Compound & Symmetry & Functional & Result \\
\hline
Nb$_{3}$InN & Cmcm, no. 63 & DFT (PBEsol) & density of electronic states g(E) within roughly 0.2 eV on either side of the Fermi level 0.683 states/eV per atom; G$_{VRH}$ 60.07 GPa; Young's modulus (Voigt–Reuss–Hill average) 162.1 GPa; Poisson's ratio from the Hill-averaged bulk and shear moduli 0.349; longitudinal sound velocity v$_{l}$ (polycrystalline) 5.478 km s⁻¹; transverse elastic wave velocity in the polycrystal 2.639 km s⁻¹ \\
C$_{20}$H$_{8}$S$_{2}$ & P2$_{1}$/c, no. 14 & r2SCAN+D3(BJ) & CBM effective mass 9.23 mₑ \\
Li$_{2}$SnSTe$_{2}$ & P3m1, no. 156 & LDA (VWN) & density of electronic states g(E) within roughly 0.2 eV on either side of the Fermi level 0.510 states/eV per atom \\
Cs$_{2}$CaV$_{2}$O$_{7}$ & I4/mmm, no. 139 & DFT (r2SCAN) & net magnetic moment μ 0.00 Bohr magnetons per atom \\
TiCrNb$_{2}$C$_{4}$ & C2/m, no. 12 & MS1 & calculated bandgap energy 0.00 eV \\
Ti$_{2}$MnCdC & P4/mmm, no. 123 & HSE12s & calculated bandgap energy 0.00 eV \\
Rb$_{2}$CaMgSb$_{2}$ & Ima2, no. 46 & DFT (r2SCAN) & calculated bandgap energy 1.76 eV \\
NaReO$_{4}$ & I4$_{1}$/amd, no. 141 & MACE-MPA-0 (machine-learned potential) & softest optical mode frequency at q = 0 (negative if unstable) -51.81 1/cm \\